{"compound": "Mg₂(CH₂O₂N)(BO₃)", "space_group": "P2₁, No. 4", "method": "r2SCAN+rVV10", "volume per atom [Å³ per atom]": 12.9}
{"compound": "Co-Ni compound Co₂Ni", "space_group": "Immm, No. 71", "method": "PBEsol+DMFT at 600 K with a fixed double counting, paramagnetic", "charge gap of the paramagnetic DMFT solution [eV]": 0.0, "DFT+DMFT mass enhancement factor": 2.20, "γ per formula unit (DMFT) [mJ/(mol K²)]": 47.7, "max. local √⟨m_z²⟩ (DMFT) [Bohr magnetons]": 1.63, "maximum persistent local moment μ_loc (one Cartesian component, paramagnetic DMFT) [Bohr magnetons]": 0.80}
{"compound": "lutetium iron chromium oxide (LuFe₂CrO₆)", "space_group": "R3, No. 146", "system": "(0001) surface", "method": "DFT (r2SCAN)", "surface formation energy [J m-2]": 1.31}
{"compound": "Mg₂Bi₂PbAg₂Ba₂Te₆", "space_group": "R3̄m, No. 166", "method": "r2SCAN+rVV10", "shear modulus [GPa]": 14, "Young's modulus [GPa]": 36}
{"compound": "lanthanum iron tin oxide (LaFeSnO₅)", "space_group": "P2₁, No. 4", "method": "r2SCAN+U+rVV10", "ΔHf [eV per atom]": -2.50}
{"compound": "sodium hafnium sulfide (NaHfS₂)", "space_group": "R3̄m, No. 166", "method": "r2SCANh", "calculated energy gap [eV]": 0.00}
{"compound": "rhodium molybdenum telluride (RhMo₂Te₄)", "space_group": "P1̄, No. 2", "method": "r2SCAN+rVV10", "volume per atom [Å³ per atom]": 25.2}
{"compound": "gallium boride (Ga₇B₃)", "space_group": "R3̄m, No. 166", "method": "DFT (r2SCAN)", "net magnetization [Bohr magnetons per atom]": 0.00}